{"compound": "Ba2HfMnO6", "space_group": "P4/mmm", "method": "PBE", "remark": "not the ground state", "lattice parameter a [Å]": 4.122, "c-axis length [Å]": 8.050, "density ρ [g/cm³]": 7.333, "mean nearest-neighbor separation [Å]": 2.161}
{"compound": "Al5BP6", "space_group": "Cm", "method": "HSE06@PBE", "computed direct band gap [eV]": 2.254}
{"compound": "AsI3", "space_group": "R-3", "method": "r²SCAN+D3(BJ)", "remark": "doubtful", "orientationally averaged effective hole mass (harmonic average) [m_e]": 1.331}
{"compound": "Mn2FeNi9", "space_group": "Cmmm", "system": "+2% biaxial strain in the (001) plane, other dimensions held", "method": "PBEsol", "net magnetic moment μ [μ_B/atom]": 1.25}